{"formula": "zirconium titanium oxide ZrTi3O8", "sg": "Pm, monoclinic", "xc": "AM05", "calculated direct gap Eg,dir [eV]": 3.132}
{"formula": "sodium scandium fluoride NaScF4", "sg": "P-6, hexagonal", "case": "(11-20)-plane biaxial strain: +1%", "xc": "r2SCAN meta-GGA", "remark": "doubtful", "directionally averaged hole effective mass (harmonic mean) [m_e]": 5.963}
{"formula": "InGa7Se7S", "sg": "P3m1, trigonal", "xc": "rSCAN", "remark": "doubtful: it includes the strain energy of another functional's geometry", "formation energy [eV atom⁻¹]": -0.69}
{"formula": "Sn2Ge3Si3", "sg": "Cm, monoclinic", "xc": "optB88-vdW", "density of states N(E) averaged over approximately EF ± 0.2 eV [states/eV per atom]": 0.039}